{"formula": "Ti_Si at the (111) twin boundary of MnP-type NiSi", "case": "lowest-energy site, one solute atom per 1.14 nm²", "xc": "r²SCAN", "shortest Ti–Ni interatomic distance involving the solute [Å]": 2.38, "shortest Ti–Si interatomic distance involving the solute [Å]": 2.71, "Bader charge of the Ti solute [e]": 1.45, "titanium solute atomic volume from Voronoi analysis [Å3]": 13.7}